Simulation summary

Cu₂GeO₃ (space group Cc) was studied in r2SCAN (remark: signs depend on the cell's orientation), where its e31 equals 0.02 C m⁻², its e32 equals 0.11 C m⁻², its e33 equals 0.26 C m⁻² and its e35 equals 0.21 C m⁻².